formula & space group & system & theory & remark & result \\
\hline
Co4ZrTaSi4 & Cmmm & +1.6% biaxial strain in the (001) plane & r2SCAN & - & N(E) within ~0.2 eV of E_F 0.419 states/eV per atom; total energy per atom referenced to zero strain 9.327 meV atom⁻¹; mean in-plane normal stress in the tension-positive convention 7.071 GPa \\
Al1 Cu1 Ni1 Ti1 & F-43m, no. 216 & at 12 GPa & rMS-RPBEl & - & N(E) within ~0.2 eV of E_F 0.474 states/eV per atom; ⟨v_F⟩ 3.438 10⁵ m/s \\
Cd2 La1 Pt2 & I4/mmm, no. 139 & keeping the LaPt2Sn2 lattice & PBEsol & - & N(E) within ~0.2 eV of E_F 0.665 states/eV per atom; free-carrier plasma energy averaged over all directions 4.738 eV; intraband plasma frequency ω_p (E ∥ ab) 4.955 eV; ρ × λ (directional average) 12.41 10⁻¹⁶ Ω m²; bulk resistivity × MFP, basal plane 11.30 10⁻¹⁶ Ω m²; out-of-plane (c-axis) ρλ product 15.45 10⁻¹⁶ Ω m² \\
Si4Ge3Sn & Cm & - & GFN1-xTB (tight binding) & - & N(E) within ~0.2 eV of E_F 0.053 states/eV per atom \\
ScRuCo2C & P4/mmm & - & HSE06 & - & N(E) within ~0.2 eV of E_F 0.290 states/eV per atom; spin polarization ratio near the Fermi energy 34.54 %; largest single-site spin moment (m_max) 1.703 Bohr magnetons \\
Co1 Cr1 Si1 Ti1 & F-43m, no. 216 & keeping the CrMnCoSi lattice & WC & - & N(E) within ~0.2 eV of E_F 0.989 states/eV per atom; ⟨v_F⟩ 1.491 10⁵ m/s; spin polarization ratio near the Fermi energy -81.43 %; largest single-site spin moment (m_max) 0.653 Bohr magnetons \\
Ti3In3Al2 & P-62m & - & optB88-vdW & - & N(E) within ~0.2 eV of E_F 0.857 states/eV per atom \\
BaMnGa2Ge & P4/mmm & +2.4% biaxial strain in the (100) plane, other dimensions held & N12 & - & N(E) within ~0.2 eV of E_F 0.457 states/eV per atom; total energy per atom referenced to zero strain 15.98 meV atom⁻¹; mean in-plane normal stress in the tension-positive convention 5.050 GPa \\
Ag2 Cu1 La1 & F-43m, no. 216 & - & LAK & - & N(E) within ~0.2 eV of E_F 0.640 states/eV per atom; ⟨v_F⟩ 4.410 10⁵ m/s \\
Ga2 Ge1 Mn2 & P-3m1, no. 164 & - & HSE06 & - & N(E) within ~0.2 eV of E_F 0.299 states/eV per atom; spin polarization ratio near the Fermi energy -0.64 %; largest single-site spin moment (m_max) 4.133 Bohr magnetons \\
Zr2CS MAX phase & P63/mmc & +1.5% biaxial strain in the (10-10) plane & HSE06 & - & N(E) within ~0.2 eV of E_F 0.185 states/eV per atom \\
NbCu2 & Immm & - & r2SCAN & - & N(E) within ~0.2 eV of E_F 0.393 states/eV per atom; ⟨v_F⟩ 4.773 10⁵ m/s \\
Hf3ZrBi2P2 & P3m1 & - & SCAN+rVV10 & - & N(E) within ~0.2 eV of E_F 0.235 states/eV per atom \\
Ag1 Fe1 Ni5 Pt1 & P4/mmm, no. 123 & - & LDA & - & N(E) within ~0.2 eV of E_F 1.225 states/eV per atom; spin polarization ratio near the Fermi energy -57.34 %; largest single-site spin moment (m_max) 2.762 Bohr magnetons \\
Cu3 In1 O2 & R-3m, no. 166 & - & r2SCAN & - & N(E) within ~0.2 eV of E_F 0.056 states/eV per atom; G_VRH 9.20 GPa; isotropic Young's modulus in the Voigt–Reuss–Hill (VRH) scheme 26.17 GPa; c11 72.92 GPa; c12 39.72 GPa; c13 49.36 GPa \\
Bi1 In1 O2 & P63/mmc, no. 194 & (11-20) in-plane biaxial strain of -2.4% & LDA (VWN) & - & N(E) within ~0.2 eV of E_F 0.148 states/eV per atom \\
C3 Ti5 W1 & P3m1, no. 156 & - & LDA & doubtful & N(E) within ~0.2 eV of E_F 0.836 states/eV per atom \\
YB2 (yttrium diboride) & I4/mmm, no. 139 & keeping the YC2 lattice & r2SCAN & - & N(E) within ~0.2 eV of E_F 0.436 states/eV per atom; ⟨v_F⟩ 6.371 10⁵ m/s \\
B1 scandium monoselenide & - & +1.5% (110) biaxial strain, out-of-plane dimension fixed & PBEsol & - & N(E) within ~0.2 eV of E_F 0.619 states/eV per atom; ⟨v_F⟩ 6.437 10⁵ m/s; total energy per atom referenced to zero strain 5.686 meV atom⁻¹; mean in-plane normal stress in the tension-positive convention 2.942 GPa \\
Sb1 Sc2 Se1 & P4/mmm, no. 123 & - & HSE06 & - & N(E) within ~0.2 eV of E_F 0.367 states/eV per atom; ⟨v_F⟩ 6.724 10⁵ m/s \\
RhPdO2 & R-3m & -3% uniaxial strain along [11-20] & AM05 & - & N(E) within ~0.2 eV of E_F 0.190 states/eV per atom; ⟨v_F⟩ 4.650 10⁵ m/s; total energy per atom referenced to zero strain 4.604 meV atom⁻¹; σ (uniaxial, tension positive) -4.273 GPa \\
C1 Ge1 Si1 Sn1 & P-4m2, no. 115 & - & LDA & - & N(E) within ~0.2 eV of E_F 0.228 states/eV per atom \\
Al1 Ba1 Cu1 Pd1 & R3m, no. 160 & - & WC & - & N(E) within ~0.2 eV of E_F 0.592 states/eV per atom; ⟨v_F⟩ 4.975 10⁵ m/s \\
VWO5 & Amm2 & on the lattice of RuWO5 & optB88-vdW & - & N(E) within ~0.2 eV of E_F 0.395 states/eV per atom; spin polarization ratio near the Fermi energy 88.51 %; largest single-site spin moment (m_max) 0.865 Bohr magnetons \\
Ag1 Au1 In1 Pd1 & I-4m2, no. 119 & (100) in-plane biaxial strain of -1.2% & HISS & - & N(E) within ~0.2 eV of E_F 0.276 states/eV per atom; ⟨v_F⟩ 13.20 10⁵ m/s; total energy per atom referenced to zero strain 1.325 meV atom⁻¹; mean in-plane normal stress in the tension-positive convention -1.184 GPa \\
Al1 Ir2 Mo1 & P4/mmm, no. 123 & keeping the MoNi2Al lattice & SCAN & - & N(E) within ~0.2 eV of E_F 0.270 states/eV per atom; ⟨v_F⟩ 7.475 10⁵ m/s \\
Cu4 Nb1 Rh1 & F-43m, no. 216 & - & r2SCAN & doubtful: the average over energy may be far from the value at the Fermi level itself, and can even change the other way & N(E) within ~0.2 eV of E_F 0.289 states/eV per atom \\
P2 Si1 Ta1 & Amm2, no. 38 & - & HSE06 & - & N(E) within ~0.2 eV of E_F 0.302 states/eV per atom; ⟨v_F⟩ 5.357 10⁵ m/s \\
As2 In4 N1 P1 & R3m, no. 160 & - & HSE06 & - & N(E) within ~0.2 eV of E_F 0.053 states/eV per atom \\
LuZrTi2P2 & I4mm & +1.5% biaxial strain in the (001) plane, other dimensions held & r2SCAN & - & N(E) within ~0.2 eV of E_F 0.710 states/eV per atom; total energy per atom referenced to zero strain 7.650 meV atom⁻¹; mean in-plane normal stress in the tension-positive convention 4.557 GPa \\
Ni1 Si2 V2 & Immm, no. 71 & - & PBEsol & - & N(E) within ~0.2 eV of E_F 0.516 states/eV per atom; G_VRH 116.5 GPa; isotropic Young's modulus in the Voigt–Reuss–Hill (VRH) scheme 293.6 GPa; Hill-averaged Poisson ratio 0.260; polycrystalline longitudinal sound velocity 7.856 km s⁻¹; aggregate shear-wave velocity V_S 4.476 km s⁻¹ \\
C2 Nb1 Si2 W3 & P3m1, no. 156 & - & r2SCAN & - & N(E) within ~0.2 eV of E_F 0.400 states/eV per atom \\